DFT results

Cl6IrKRb2 (space group I4/m) / DFT (PBEsol) (remark: doubtful) / hole effective mass m_h* harmonically averaged over directions 7.232 m_e
F2LiO4Sb3 (space group Amm2) / r2SCAN meta-GGA (remark: doubtful) / hole effective mass m_h* harmonically averaged over directions 2.196 m_e
KSe3Sn (space group P-1) / DFT (PBEsol) / hole effective mass m_h* harmonically averaged over directions 1.113 m_e / shear modulus (VRH average) 7.04 GPa / VRH Young's modulus 18.51 GPa / highest phonon frequency at q = 0 for the cell used in the calculation 240.8 1/cm / ν_H 0.314 / polycrystalline P-wave velocity 2.479 km s⁻¹
Ba2CaSe3 (space group P-3m1) / mBJ / hole effective mass m_h* harmonically averaged over directions 0.655 m_e
Cl4O2Rb2Ru (space group I4/mmm) / r2SCAN+D3(BJ) / hole effective mass m_h* harmonically averaged over directions 2.886 m_e
AgCl4Cs2I2Li3 (space group P1) / DFT (PBEsol) / hole effective mass m_h* harmonically averaged over directions 1.704 m_e / shear modulus (VRH average) 3.57 GPa / VRH Young's modulus 9.40 GPa / highest phonon frequency at q = 0 for the cell used in the calculation 478.0 1/cm / ΔE_mix vs. P21/m CsLi2Cl2I and P21/m CsAg2Cl2I 1.447 meV/atom / ν_H 0.316
Cl6Cs2IrLi (space group Fm-3m) / optB88-vdW / hole effective mass m_h* harmonically averaged over directions 2.405 m_e
CrF6Sb (space group R-3) / r2SCAN+rVV10 / hole effective mass m_h* harmonically averaged over directions 3.058 m_e / maximum atom-resolved spin moment 2.551 μB
YAlO3 (yttrium orthoaluminate) (space group Pmc2_1) / r2SCAN+rVV10 (remark: doubtful) / hole effective mass m_h* harmonically averaged over directions 1.527 m_e
Al3GaO8Si (space group Cm) / r2SCAN meta-GGA (remark: doubtful) / hole effective mass m_h* harmonically averaged over directions 4.992 m_e
SrTiF6 (strontium hexafluorotitanate) (space group Fm-3m) / DFT-LDA (remark: doubtful) / hole effective mass m_h* harmonically averaged over directions 6.649 m_e
CaIn2Te4 (space group Cccm) / DFT (PBEsol) / hole effective mass m_h* harmonically averaged over directions 0.392 m_e / shear modulus (VRH average) 14.00 GPa / VRH Young's modulus 36.07 GPa / ν_H 0.288 / polycrystalline P-wave velocity 2.892 km s⁻¹